Calculated properties

A sheet of VPBr (P3m1) (3-layer slab) was studied in DFT (LDA), where its computed band gap equals 0.00 eV.
The Liᵢ⁰ defect in low cristobalite (silica) (in the oxygen-rich limit, using a cell of 24 atoms) was studied in MACE-MPA-0 (machine-learned potential), where its defect formation energy equals -0.40 eV.